Sn2Ge6TeSSe6 in Cm; PET-MAD-S 1.6 (machine-learned potential) (remark: doubtful: it includes the strain energy of another functional's geometry); mixing energy relative to SnGe3SSe3 and SnGe3TeSe3 in the Pm structure 5.954 meV per atom